## La2MgBi2I2 (R-3m, #166)
HSE06 results
calculated electronic band gap: 1.3 eV

## C11b TaNi2
r2SCAN results
calculated electronic band gap: 0.0 eV

## TlCo3TeO8 (R-3m, #166)
HSE06 results
calculated electronic band gap: 3.0 eV

## strontium thioaluminate (Cccm, #66)
DD-r²SCANH with spin-orbit coupling results
calculated electronic band gap: 5.8 eV

## Pb4SeBr6 (Imm2, #44)
HSE06 results
calculated electronic band gap: 2.8 eV
measured: optical gap 1.6 eV (single crystal, 298 K, approximate value, reflectance)

## Os2Be (I4/mmm, #139)
PBE results
calculated electronic band gap: 0.0 eV

## AgWF8 (P21, #4)
r²SCAN+U results
calculated electronic band gap: 1.0 eV

## lithium borofluoride (I41/amd, #141)
HSE06 results
calculated electronic band gap: 11.6 eV

## Cu4AsTe3 (Pmm2)
r2SCAN results
calculated electronic band gap: 0.0 eV

## UON (P42/mmc, #131)
HSE06 results
calculated electronic band gap: 1.6 eV

## Si2O3Br2 (I213, #199)
DD-r²SCANH with spin-orbit coupling results
calculated electronic band gap: 8.1 eV

## Ca2CO4 (Fddd, #70)
r²SCAN+rVV10 results
calculated electronic band gap: 4.9 eV

## CsAg5TeS2 (P4/mmm)
HSE06 results
calculated electronic band gap: 0.0 eV

## Lu3O4Cl (Cmcm)
HSE06 results
calculated electronic band gap: 5.6 eV

## CeHSe (P63/mmc, #194)
PBE results
calculated electronic band gap: 0.0 eV

## CuNb2S4 (Pmc21, #26)
r²SCAN+rVV10 results
calculated electronic band gap: 0.0 eV

## Ni5O8 (R-3m, #166)
PBE+U results
calculated electronic band gap: 0.7 eV

## BeCO3 (P21)
HSE06 results
calculated electronic band gap: 7.1 eV

## potassium hexafluoroniobate(V) (P42/mcm, #132)
HSE06 results
calculated electronic band gap: 7.6 eV

## Fe2ThPaN4 (P4/mmm, #123)
r2SCAN results
calculated electronic band gap: 0.0 eV

## NaAuSe (Cmcm, #63)
HSE06 results
calculated electronic band gap: 2.5 eV

## LuCd2NbO6 (R3)
HSE06 results
calculated electronic band gap: 3.9 eV

## CsBrF2 (P4/mmm, #123)
r2SCAN results
calculated electronic band gap: 2.9 eV

## KSeO3 (P321, #150)
HSE06 results
calculated electronic band gap: 3.6 eV

## ScPaF8 (P4/mcc)
r²SCAN+rVV10 results
calculated electronic band gap: 4.4 eV

## inverse spinel NiFe2O4 (Imma)
HSE06 results
calculated electronic band gap: 2.6 eV

## Tl3Hf2Br9 (P63/m, #176)
HSE06 results
calculated electronic band gap: 1.4 eV

## Cs2AuO2I (P21/m, #11)
HSE06 results
calculated electronic band gap: 3.4 eV

## La2SeS2 (Pnma, #62)
HSE06 results
calculated electronic band gap: 1.5 eV

## Li2CoTiO4 (C2)
r2SCAN results
calculated electronic band gap: 0.7 eV

## TlPdF3 (Pm-3m, #221)
HSE06 results
calculated electronic band gap: 3.4 eV

## Mg2MnH7 (P42nm, #102)
HSE06 results
calculated electronic band gap: 3.9 eV